Computed values

| formula | symmetry | case | method | result |
|---|---|---|---|---|
| Ir2Co5 | R-3m | (11-20) surface, 5.2 Å film | PBEsol | average nearest-neighbor distance 2.355 Å; height difference between the highest and lowest nuclei in the film 3.724 Å; minimum nearest-neighbour distance 2.308 Å |
| Cd3Zn2S3Te2 | I-4m2 | (1 0 0) surface, t_film = 4.2 Å | HSE06 | average nearest-neighbor distance 2.432 Å; height difference between the highest and lowest nuclei in the film 4.894 Å; minimum nearest-neighbour distance 2.250 Å |
| SrAu2SnSe4 | I222 | (0 1 0) surface, t_film = 7.9 Å | r2SCAN | average nearest-neighbor distance 2.540 Å; height difference between the highest and lowest nuclei in the film 7.239 Å; minimum nearest-neighbour distance 2.437 Å |
| Nb5Pd4Au | P4/mmm | (1 1 0) surface, t_film = 5.9 Å | r2SCAN | average nearest-neighbor distance 2.740 Å; height difference between the highest and lowest nuclei in the film 4.057 Å; minimum nearest-neighbour distance 2.699 Å |
| YbPdZn | - | (001) film, about 8 Å thick, with La for the outermost Yb | PBEsol | average nearest-neighbor distance 2.682 Å; thickness d from the bottommost to the topmost atom 6.884 Å; nearest-neighbour distance from a substitution site to the rest of the slab 2.864 Å |
| Ta4VMo | P4/mmm | (1 0 1) surface, t_film = 12.1 Å | r2SCAN | average nearest-neighbor distance 2.680 Å; height difference between the highest and lowest nuclei in the film 10.88 Å; minimum nearest-neighbour distance 2.577 Å |
| CoFCl | P21/m | two-dimensional (2D) nanosheet, 1-layer slab | r2SCAN+rVV10 | average nearest-neighbor distance 2.150 Å; thickness d from the bottommost to the topmost atom 2.890 Å; unit cell dimension a 3.350 Å; b lattice parameter 5.583 Å |
| Mg6PtAg2 | P-3m1 | (10-11) surface, t_film = 14.7 Å | r2SCAN | average nearest-neighbor distance 2.704 Å; height difference between the highest and lowest nuclei in the film 14.75 Å; minimum nearest-neighbour distance 2.577 Å |
| TiMo8 | I4/mmm | (1 1 0) surface, t_film = 13.3 Å | r2SCAN | average nearest-neighbor distance 2.675 Å; height difference between the highest and lowest nuclei in the film 11.05 Å; minimum nearest-neighbour distance 2.636 Å |
| MgAg3Ga3 | R-3 | (10-11) surface, t_film = 12.2 Å | r2SCAN | average nearest-neighbor distance 2.596 Å; height difference between the highest and lowest nuclei in the film 11.04 Å; minimum nearest-neighbour distance 2.549 Å |
| Au3Cu2 | C2/m | (0 0 1) surface, t_film = 13.4 Å | r2SCAN | average nearest-neighbor distance 2.624 Å; height difference between the highest and lowest nuclei in the film 12.09 Å; minimum nearest-neighbour distance 2.561 Å |
| NbW2Mo3 | Cmmm | (100) surface, 9.0 Å film | r2SCAN | average nearest-neighbor distance 2.668 Å; height difference between the highest and lowest nuclei in the film 6.901 Å; minimum nearest-neighbour distance 2.643 Å |
| Sc2S3 | R-3c | (10-10) surface, 7.4 Å film | HSE06 | average nearest-neighbor distance 2.421 Å; height difference between the highest and lowest nuclei in the film 5.777 Å; minimum nearest-neighbour distance 2.335 Å |
| Pt2PdCu3 | P4/mmm | (1 1 0) surface, t_film = 7.7 Å | r2SCAN | average nearest-neighbor distance 2.591 Å; height difference between the highest and lowest nuclei in the film 5.937 Å; minimum nearest-neighbour distance 2.578 Å |
| Au8Ga2Sb | C2/m | (1 1 0) surface, t_film = 3.7 Å | PBEsol | average nearest-neighbor distance 2.500 Å; height difference between the highest and lowest nuclei in the film 2.656 Å; minimum nearest-neighbour distance 2.411 Å |
| Mn2Co2SiGe | P-6m2 | (11-20) surface, 7.9 Å film | PBEsol | average nearest-neighbor distance 2.350 Å; height difference between the highest and lowest nuclei in the film 6.430 Å; minimum nearest-neighbour distance 2.239 Å |
| Sr2IrGa2 | C2/m | (0 1 0) surface, t_film = 6.5 Å | PBEsol | average nearest-neighbor distance 2.679 Å; height difference between the highest and lowest nuclei in the film 5.138 Å; minimum nearest-neighbour distance 2.417 Å |
| Al3As2Sb | P63mc | (10-10) surface, t_film = 10.7 Å | HSE06 | average nearest-neighbor distance 2.473 Å; height difference between the highest and lowest nuclei in the film 9.297 Å; minimum nearest-neighbour distance 2.352 Å |
| Yb5Si3 | P63/mcm | (10-11) surface, t_film = 9.5 Å | r2SCAN | average nearest-neighbor distance 2.828 Å; height difference between the highest and lowest nuclei in the film 8.482 Å; minimum nearest-neighbour distance 2.634 Å |
| LaIrAl | - | thin (010)-oriented layer, approximately 8 Å thick, indexed in the ordered unit cell, with Sb on the outermost Al sites | PBEsol | average nearest-neighbor distance 2.677 Å; thickness d from the bottommost to the topmost atom 6.909 Å; nearest-neighbour distance from a substitution site to the rest of the slab 2.639 Å |
| CdZn4Se2Te3 | Cm | (0 1 0) surface, t_film = 8.5 Å | HSE06 | average nearest-neighbor distance 2.521 Å; height difference between the highest and lowest nuclei in the film 7.157 Å; minimum nearest-neighbour distance 2.401 Å |
| Sc2ZrN3 | P-3m1 | (10-10) surface, t_film = 8.3 Å | r2SCAN | average nearest-neighbor distance 2.113 Å; height difference between the highest and lowest nuclei in the film 6.936 Å; minimum nearest-neighbour distance 2.010 Å |
| orthorhombic YPdAl | - | (0 0 1) surface, t_film = 7.7 Å | r2SCAN | average nearest-neighbor distance 2.638 Å; height difference between the highest and lowest nuclei in the film 6.490 Å; minimum nearest-neighbour distance 2.550 Å |
| BaAs2Te2Se6 | P-1 | (1 1 0) surface, t_film = 13.0 Å | HSE06 | average nearest-neighbor distance 2.522 Å; height difference between the highest and lowest nuclei in the film 11.79 Å; minimum nearest-neighbour distance 2.362 Å |
| Hf3Ir2CuAl3 | P-62m | (10-10) surface, 18.6 Å film | r2SCAN | average nearest-neighbor distance 2.613 Å; height difference between the highest and lowest nuclei in the film 17.05 Å; minimum nearest-neighbour distance 2.496 Å |
| HfCuSiAs | P4/nmm | (1 0 0) surface, t_film = 5.4 Å | r2SCAN | average nearest-neighbor distance 2.524 Å; height difference between the highest and lowest nuclei in the film 4.031 Å; minimum nearest-neighbour distance 2.407 Å |
| NiCo2Se4 | C2/m | (0 1 0) surface, t_film = 3.5 Å | PBEsol | average nearest-neighbor distance 2.236 Å; height difference between the highest and lowest nuclei in the film 2.448 Å; minimum nearest-neighbour distance 2.218 Å |
| LaNi2Ga | P63/mmc | (10-10) surface, t_film = 3.6 Å | r2SCAN | average nearest-neighbor distance 2.410 Å; height difference between the highest and lowest nuclei in the film 3.020 Å; minimum nearest-neighbour distance 2.404 Å |
| Co4Pt3 | I4/mmm | (1 0 0) surface, t_film = 5.3 Å | r2SCAN | average nearest-neighbor distance 2.452 Å; minimum nearest-neighbour distance 2.311 Å |
| Ti4NiBi2 | I4/mcm | (1 0 1) surface, t_film = 10.8 Å | r2SCAN | average nearest-neighbor distance 2.582 Å; height difference between the highest and lowest nuclei in the film 10.02 Å; minimum nearest-neighbour distance 2.326 Å |
| BaYAgSe3 | Cmcm | (110) surface, 8.1 Å film | HSE06 | average nearest-neighbor distance 2.717 Å; height difference between the highest and lowest nuclei in the film 7.706 Å; minimum nearest-neighbour distance 2.562 Å |
| Rh8Pd | I4/mmm | (1 0 0) surface, t_film = 8.0 Å | r2SCAN | average nearest-neighbor distance 2.573 Å; height difference between the highest and lowest nuclei in the film 6.463 Å; minimum nearest-neighbour distance 2.523 Å |